Calculated properties

Q: What does harmonic transition-state theory on rev-vdW-DF2 give for NH decomposition (NH* → H* + N*) over Mo(110) already covered by 7.1 NH per nm² (1.12 nm² cell) (remark: this method missed its lab check on clean surfaces' barriers; the layer has a lower arrangement that the search missed; the layer rearranges into a higher form than its reference, and a lower one may exist; the search may have missed a lower arrangement of the layer)?
A: The log10 of the backward rate constant in site⁻¹ s⁻¹ at 300 °C and unit coverages is 0.0.

Task: estimate the harmonic transition-state theory on rev-vdW-DF2 result for the reaction N2H4* → 2 NH2* on Ru(0001) precovered with 5.9 NH per nm² (1.02 nm² cell) (remark: this method missed its lab check on clean surfaces' barriers; the layer rearranges into a lower form than its reference).
Answer: log10 of the backward rate constant in site⁻¹ s⁻¹ at 300 °C and unit coverages -4.4

Task: estimate the harmonic transition-state theory on r2SCAN+rVV10//rev-vdW-DF2 result for CH2NH2(ads) → CH2NH(ads) + H(ads) on hexagonal MoSi2(10-11) (Si termination) (remark: the same calculation in rev-vdW-DF2 missed its lab check on barriers).
Answer: log10 of the backward rate constant in site⁻¹ s⁻¹ at 300 °C and unit coverages 0.9

Task: estimate the harmonic transition-state theory on r2SCAN+rVV10//rev-vdW-DF2 result for dissociation of adsorbed cyclo[CH(SiI2)CHCHCHCH] into adsorbed Cp and adsorbed SiI2 on Si-terminated C54-TiSi2(111) (remark: the same calculation in rev-vdW-DF2 missed its lab check on barriers; the surface itself rearranges).
Answer: log10 of the backward rate constant in site⁻¹ s⁻¹ at 300 °C and unit coverages 7.9

Task: estimate the harmonic transition-state theory on RPBE//rev-vdW-DF2 result for the reaction Co(Me-amd)* → Co(CH3NC(CH3)NCH2)* + H* on Al/Co-terminated CoAl(110) (Me-amd: N,N'-dimethylacetamidinate) (remark: the program warned about an electronic state).
Answer: log10 of the backward rate constant in site⁻¹ s⁻¹ at 300 °C and unit coverages 3.2

Q: What does harmonic transition-state theory on optB88-vdW//rev-vdW-DF2 give for the reaction Rh(CH3NC(CH3)NCH2)(CO)2* → Rh(CO)2* + CH3NC(CH3)NCH2* on Rh(111) (remark: the same calculation in rev-vdW-DF2 missed its lab check on barriers)?
A: The log10 of the backward rate constant in site⁻¹ s⁻¹ at 300 °C and unit coverages is 9.5.

Task: estimate the harmonic transition-state theory on optB88-vdW//rev-vdW-DF2 result for the reaction AlH2Br* → AlHBr* + H* on Al-terminated γ-TiAl(110) (remark: the same calculation in rev-vdW-DF2 missed its lab check on barriers).
Answer: log10 of the backward rate constant in site⁻¹ s⁻¹ at 300 °C and unit coverages 9.1 and reactive sticking coefficient at 300 °C (log10) 0.0

Q: What does harmonic transition-state theory on optB88-vdW//rev-vdW-DF2 give for AlBrI(ads) → AlI(ads) + Br(ads) on Al-terminated Al3Ta(110) (remark: the same calculation in rev-vdW-DF2 missed its lab check on barriers; the surface itself rearranges)?
A: The log10 of the backward rate constant in site⁻¹ s⁻¹ at 300 °C and unit coverages is 12.2.